Simulation summary

According to MACE-MPA-0 (machine-learned potential), the neutral V_Te defect (site 4 of 5) in MgCd5STe5 in #156 (36-atom cell, μi = μi(pure element)) has a defect formation enthalpy ΔHf of 2.55 eV.
According to GAM, a (110)-oriented surface of Ti2FeCoSb2 in #122 (4.1-Å-thick slab) (remark: doubtful) has a calculated band gap of 0.00 eV.